1. Zr₂Ga₃ [#43]: r²SCAN second-order elastic constant C11 239 GPa, second-order elastic constant C12 67.0 GPa, second-order elastic constant C13 57.2 GPa, second-order elastic constant C22 221 GPa, second-order elastic constant C23 87.1 GPa, second-order elastic constant C33 215 GPa
2. BaGeN₂ [#64]: r²SCAN second-order elastic constant C44 27.6 GPa, second-order elastic constant C55 37.7 GPa, second-order elastic constant C66 5.2 GPa
3. RbGdW₂O₈ [#15]: r²SCAN second-order elastic constant C11 136 GPa, second-order elastic constant C12 63.3 GPa, second-order elastic constant C13 68.4 GPa, second-order elastic constant C22 175 GPa, second-order elastic constant C23 88.6 GPa, second-order elastic constant C33 167 GPa
4. C14H21NO4 [P-1]: r2SCAN+rVV10 second-order elastic constant C45 2.5 GPa, second-order elastic constant C46 1.4 GPa, second-order elastic constant C56 0.3 GPa
5. TiNb₂Ge [#63]: r²SCAN second-order elastic constant C44 53.4 GPa, second-order elastic constant C55 84.9 GPa, second-order elastic constant C66 55.3 GPa
6. RbC4N5 [P21/c]: r²SCAN second-order elastic constant C11 25.9 GPa, second-order elastic constant C12 7.5 GPa, second-order elastic constant C13 12.3 GPa, second-order elastic constant C22 46.2 GPa, second-order elastic constant C23 7.5 GPa, second-order elastic constant C33 13.6 GPa
7. C₈H₂O₃Br₂ [#2]: r2SCAN+rVV10 second-order elastic constant C45 -7.7 GPa, second-order elastic constant C46 -0.1 GPa, second-order elastic constant C56 0.2 GPa
8. Co₃InGe₂ [#191]: r²SCAN second-order elastic constant C11 250 GPa, second-order elastic constant C12 83.7 GPa, second-order elastic constant C13 65.0 GPa, second-order elastic constant C33 282 GPa, second-order elastic constant C44 72.6 GPa
9. YSc₅N₆ [#12]: r²SCAN second-order elastic constant C44 151 GPa, second-order elastic constant C55 152 GPa, second-order elastic constant C66 156 GPa, second-order elastic constant C15 9.6 GPa, second-order elastic constant C25 -11.8 GPa, second-order elastic constant C35 -0.4 GPa
10. Ti₄Fe₃Ni [#47]: r²SCAN second-order elastic constant C11 231 GPa, second-order elastic constant C12 71.2 GPa, second-order elastic constant C13 77.9 GPa, second-order elastic constant C22 219 GPa, second-order elastic constant C23 89.4 GPa, second-order elastic constant C33 234 GPa
11. CaLa2SnO6 [R3]: r²SCAN second-order elastic constant C15 9.4 GPa
12. YAl2Sn [P4/mmm]: r²SCAN second-order elastic constant C11 105 GPa, second-order elastic constant C12 62.0 GPa, second-order elastic constant C13 51.4 GPa, second-order elastic constant C33 93.2 GPa, second-order elastic constant C44 32.5 GPa, second-order elastic constant C66 29.9 GPa
13. ordered Zr₀.₅Ti₀.₅O₂ [#1]: r²SCAN second-order elastic constant C24 -2.7 GPa, second-order elastic constant C25 -15.7 GPa, second-order elastic constant C26 19.1 GPa, second-order elastic constant C34 18.9 GPa, second-order elastic constant C35 -1.4 GPa, second-order elastic constant C36 9.6 GPa
14. Sc₂Cr₃Si₄ [#92]: r²SCAN second-order elastic constant C11 231 GPa, second-order elastic constant C12 55.1 GPa, second-order elastic constant C13 35.7 GPa, second-order elastic constant C33 269 GPa, second-order elastic constant C44 93.6 GPa, second-order elastic constant C66 132 GPa
15. Li₈IrO₆ [#148]: r²SCAN second-order elastic constant C11 167 GPa, second-order elastic constant C12 106 GPa, second-order elastic constant C13 67.2 GPa, second-order elastic constant C33 176 GPa, second-order elastic constant C44 50.8 GPa, second-order elastic constant C14 -1.5 GPa
16. C₁₆H₁₆N₄O₄ [#2]: r2SCAN+rVV10 second-order elastic constant C45 13.3 GPa, second-order elastic constant C46 17.0 GPa, second-order elastic constant C56 26.9 GPa